Computed values

AlCl2I on Al-terminated Al3Ta(110) by rev-vdW-DF2 => smallest bond length between Al of the adsorbate and Ta of the surface 2.72 Å, nearest-neighbour distance from adsorbate Al to surface Al 2.95 Å, smallest bond length between Cl of the adsorbate and Al of the surface 2.40 Å, intra-adsorbate Al–Cl bond length 2.34 Å, intra-adsorbate Al–I bond length 2.59 Å
wurtzite-type CoO(0001) surface with a bridging OH coverage of 5.7 nm⁻² (model of the native oxide of Co), reaction Ru(tmm)(CO)3 → Ru(tmm)(CO)2* + CO (Ru(tmm)(CO)3 = tricarbonyl(trimethylenemethane)ruthenium) at a full inhibitor layer of acetylacetone (enol) (bound by Hacac + OH* → C5H7O2* + H2O; 2.8 per nm²), 1.40 nm² supercell by r2SCAN+rVV10 (remark: not checked against measurements; a higher saddle may lie on the way) => saddle-point energy relative to the isolated reactants 2.20 eV, ΔE‡ (from the adsorbed state) 2.80 eV, change in transition-state energy on inhibition, inhibited minus uninhibited, most favourable site on each surface 1.51 eV